{"compound": "PuRh₂Si₂", "space_group": "No. 139", "system": "(100) in-plane biaxial strain of +1%", "method": "DFT (PBEsol)", "remark": "not the ground state", "average volume per atom [Å^3/atom]": 16}
{"compound": "HgIn4P4Te", "space_group": "R3m", "method": "DFT (PBEsol)", "average volume per atom [Å^3/atom]": 27}
{"compound": "Zr₃Si₂GeN₈", "space_group": "No. 8", "system": "at 10 gigapascals", "method": "PET-OMAD-S (machine-learned potential)", "average volume per atom [Å^3/atom]": 10}
{"compound": "gallium antimonide (GaSb)", "space_group": "No. 136", "method": "DFT (r2SCAN)", "average volume per atom [Å^3/atom]": 31}
{"compound": "Hf₂Ti₂SnS₁₀", "space_group": "No. 12", "system": "(100) in-plane biaxial strain of +2.4%", "method": "r²SCAN+D3(BJ)", "average volume per atom [Å^3/atom]": 22}
{"compound": "Na₂SnI₄", "space_group": "No. 65", "method": "SCAN+rVV10", "average volume per atom [Å^3/atom]": 37}
{"compound": "CsScS₂", "space_group": "No. 194", "system": "at 1 gigapascals", "method": "hybrid DFT (HSE06)", "average volume per atom [Å^3/atom]": 25}
{"compound": "WSb2", "space_group": "I4/mcm", "method": "DFT (PBEsol)", "average volume per atom [Å^3/atom]": 21}
{"compound": "Ba₄NiAu", "space_group": "No. 12", "method": "MACE-MPA-0 (machine-learned potential)", "average volume per atom [Å^3/atom]": 48}
{"compound": "La₂Cd₂Ge", "space_group": "No. 63", "system": "uniaxial strain ε = -0.75% along [100]", "method": "MACE-MPA-0 (machine-learned potential)", "average volume per atom [Å^3/atom]": 28}
{"compound": "LiCuAl₂Se₂S₂", "space_group": "No. 5", "method": "PET-OMAD-S+D3(BJ) (machine-learned potential)", "average volume per atom [Å^3/atom]": 19}
{"compound": "CsRb₂Au₃Sb₂", "space_group": "No. 166", "method": "DFT (PBEsol)", "average volume per atom [Å^3/atom]": 33}
{"compound": "Al2InAs3", "space_group": "Cmc21", "system": "+1.5% uniaxial strain along [001]", "method": "MACE-MPA-0 (machine-learned potential)", "average volume per atom [Å^3/atom]": 25}
{"compound": "MnGe", "space_group": "P6/mmm", "system": "spins alternating (0001) planes", "method": "DFT (r2SCAN)", "average volume per atom [Å^3/atom]": 15}
{"compound": "Y4SiGeTe2", "space_group": "Cmmm", "method": "DFT (r2SCAN)", "average volume per atom [Å^3/atom]": 27}
{"compound": "Sn₃Si₂", "space_group": "No. 166", "system": "(0001) in-plane biaxial strain of +1%", "method": "DFT (PBEsol)", "average volume per atom [Å^3/atom]": 29}